DFT (PBEsol) gives Cu₉In₂Zr in R3̄m an electronic density of states near the Fermi level (within about 0.4 eV) of 0.450 states/eV per atom.
HSE06 hybrid DFT predicts that antimony substituting for selenium (SbSe) (next to 1 Mo and 2 Ti) in Mo₃Se₃Te₅Ti in P1 (on 1 of 6 sublattice sites) has an electronic density of states near the Fermi level (within about 0.4 eV) of 0.297 states/eV per atom.
MS-B86bl gives a neutral tungsten vacancy (VW) (site 3 of 3) in MoN₃W₂ in P1 (cell size N_atoms = 36) an electronic density of states near the Fermi level (within about 0.4 eV) of 0.450 states/eV per atom.
HSE12 gives arsenic substituting for bismuth (AsBi) in Bi₂CuZr₆ in P31m (on 1 of 6 sublattice sites) an electronic density of states near the Fermi level (within about 0.4 eV) of 0.520 states/eV per atom.
WC gives phosphorus substituting for carbon (PC) (site 1 of 2) in C₆Ti₅Zr in C2/m (on 1 of 18 sublattice sites) an electronic density of states near the Fermi level (within about 0.4 eV) of 0.189 states/eV per atom.
HSE06 hybrid DFT gives AuGe₃Sr₂ in Fmmm an electronic density of states near the Fermi level (within about 0.4 eV) of 0.164 states/eV per atom.
DFT-LDA predicts that neutral antisite yttrium on the strontium sublattice (YSr) in Mg₂SrY in P4/mmm (cell size N_atoms = 32) has an electronic density of states near the Fermi level (within about 0.4 eV) of 1.017 states/eV per atom.
r2SCAN meta-GGA predicts that Mn3Si4 in I4/mmm has an electronic density of states near the Fermi level (within about 0.4 eV) of 0.390 states/eV per atom, a spin polarisation in the vicinity of the Fermi level of -55.47 % and a largest local spin magnetic moment μ_spin of 0.880 μB.
r2SCAN meta-GGA predicts that boron substituting for carbon (BC) (site 3 of 3) in C₆Nb₅Ta in R32 (on 1 of 12 sublattice sites) has an electronic density of states near the Fermi level (within about 0.4 eV) of 0.400 states/eV per atom.
r2SCAN meta-GGA gives FeInMn₂N in P4/mmm an electronic density of states near the Fermi level (within about 0.4 eV) of 0.593 states/eV per atom, a spin polarisation in the vicinity of the Fermi level of -42.98 % and a largest local spin magnetic moment μ_spin of 3.275 μB.
HSE06 hybrid DFT predicts that neutral antisite manganese on the gold sublattice (MnAu) (14-fold site) in Au₃Mn₂ in Fmmm (cell size N_atoms = 30) has an electronic density of states near the Fermi level (within about 0.4 eV) of 0.277 states/eV per atom, a spin polarisation in the vicinity of the Fermi level of -2.82 %, a total magnetization of the cell of 4.635 μB and a largest local spin magnetic moment μ_spin of 4.460 μB.
optPBE-vdW predicts that CaAuBi in Cmc21 has an electronic density of states near the Fermi level (within about 0.4 eV) of 0.237 states/eV per atom.
OFR2 predicts that Sb substituting for P in TaRhP in Pnma (1 in 8) has an electronic density of states near the Fermi level (within about 0.4 eV) of 0.524 states/eV per atom.
DFT-LDA gives CGa₄N₃Ti₈ in P3̄m1 an electronic density of states near the Fermi level (within about 0.4 eV) of 0.429 states/eV per atom.
N12 gives zinc substituting for aluminum (ZnAl) in AlFe₇ in I4/mmm (on 1 of 4 sublattice sites) an electronic density of states near the Fermi level (within about 0.4 eV) of 1.031 states/eV per atom, a spin polarisation in the vicinity of the Fermi level of 6.78 %, a total magnetization of the cell of 57.43 μB and a largest local spin magnetic moment μ_spin of 2.216 μB.
HSE06 hybrid DFT gives arsenic substituting for nitrogen (AsN) in BN₂Zr₄ in P2₁/m (on 1 of 8 sublattice sites) an electronic density of states near the Fermi level (within about 0.4 eV) of 0.313 states/eV per atom.